At the ωB97M-V/SMD//B3LYP-D4 level, HF-mediated Si–Ge bond scission in the SiGe model cluster SiF3-Ge(GeH3)3 in water (3 additional explicit water molecules, 1 M etchant, associative mechanism) (remark: this method missed its lab check; B3LYP-D4 and ωB97M-V disagree, so the saddle may be misplaced; a lower path may exist; ωB97M-V's barriers for Ge and SiGe are far above those from measured etch rates) shows a gas-phase electronic component of the free-energy barrier at 25 °C of 44.2 kJ mol⁻¹, a ΔΔG‡_solv (continuum model, 25 °C) of -26.2 kJ mol⁻¹, a ZPE part of the Gibbs barrier (25 °C) of 4.0 kJ mol⁻¹, a thermal enthalpy term in the activation free energy at 25 °C of 1.5 kJ mol⁻¹ and an entropic contribution (−TΔS‡) to the Gibbs free energy of activation at 25 °C of 49.4 kJ mol⁻¹.

According to ωB97M-V/SMD//B3LYP-D4, the aqueous cleavage of the Si-Ge bond of Si(GeH3)3-GeH3 (a cluster model of SiGe) by NH2O⁻ (3 further explicit waters, etchant at 1 mol/L, associative path) (remark: this method missed its lab check; ωB97M-V's barriers for Ge and SiGe are far above those from measured etch rates) has a gas-phase electronic component of the free-energy barrier at 25 °C of -39.3 kJ mol⁻¹, a ΔΔG‡_solv (continuum model, 25 °C) of 67.8 kJ mol⁻¹, a ZPE part of the Gibbs barrier (25 °C) of -10.2 kJ mol⁻¹, a thermal enthalpy term in the activation free energy at 25 °C of 2.1 kJ mol⁻¹ and an entropic contribution (−TΔS‡) to the Gibbs free energy of activation at 25 °C of 50.4 kJ mol⁻¹.